MACE-MPA-0 (machine-learned potential) gives Pt3PdNb6Ta6 (R3) a transverse elastic wave velocity in the polycrystal of 2.455 km/s and a Debye temperature from elastic wave velocities of 316.9 K.
r²SCAN+SOC predicts that a substitutional Ge impurity at the Al site in Al2ZrSc9 (P4/mmm) (sublattice concentration 1/4) has a density of states within about 0.4 eV of the Fermi energy of 1.277 states/eV per atom.